Calculated properties

r²SCAN predicts that Si at the Σ13 (320)[001] STGB in fcc Cu (most stable interstitial site, solute coverage of 1 atom per 0.69 nm²) (remark: this method missed its lab check) has an E_seg relative to a substitutional site in bulk Cu (negative if bound) of -0.01 eV.
r²SCAN predicts that Al at the coincidence interface of Cu(111) with Ti-terminated TiN(111) (one solute atom per 0.66 nm², matched at 4:3 surface cells, rotated by 30°, TiN strained by -2.4% and -2.4%) (remark: not checked against measurements; an idealized interface, with no sites tried inside the TiN) has an energy change on moving the solute from a substitutional site in bulk Cu to the most stable segregation site of -0.16 eV.
r²SCAN predicts that Pd at the Cu/TaN coincidence phase boundary, (111) plane of Cu against the N-terminated (0001) plane of WC-type TaN (solute at the most compressed of the Cu sites, 0.66 nm² of interface per solute, matching 4:3 surface unit cells, rotated 30°, TaN at -0.6% and -0.6% strain) (remark: not checked against measurements; an idealized interface, with no sites tried inside the TaN) has an E_seg relative to a substitutional site in bulk Cu (negative if bound) of 0.56 eV.
r²SCAN predicts that Pd at the coincidence interface of Cu(111) with O-terminated α-quartz SiO2(0001) (substituting on the most open Cu site, one solute atom per 0.66 nm², matched at 4:1 surface cells, rotated by 0°, SiO2 strained by 2.8% and 2.8%) (remark: not checked against measurements; an idealized interface, with no sites tried inside the SiO2) has an E_seg relative to a substitutional site in bulk Cu (negative if bound) of 0.97 eV.
r²SCAN gives Ge at the coincidence interface of Cu(111) with β-Si3N4(0001) (one solute atom per 0.50 nm², matched at 9:1 surface cells, rotated by 0°, Si3N4 strained by -0.3% and -0.3%) (remark: not checked against measurements; an idealized interface, with no sites tried inside the Si3N4) an energy change on moving the solute from a substitutional site in bulk Cu to the most stable segregation site of -0.30 eV.
r²SCAN gives interfacial Ti in the Cu(111)/bcc-Ta(110) coincidence-lattice supercell (occupying the Cu lattice site 3.1 Å from the boundary plane, 0.78 nm² of interface per impurity atom, 14:10 surface cell coincidence, in-plane misorientation 10.2°, Ta slab strained by 3.1% and -2.7%) (remark: not checked against measurements; an idealized interface, with no sites tried inside the Ta) an E_seg relative to a substitutional site in bulk Cu (negative if bound) of -0.26 eV.